Calculated properties

Crystal & Space group & Case & Method & Theoretical direct band gap [eV] \\
\hline
MgSnBr6 & R-3 & -3% biaxial strain in the (0001) plane & DFT-PBEsol & 1.196 \\
Cd1 Mg1 Se4 Sn1 Zn1 & I-4 & - & DFT-HSE06 & 2.249 \\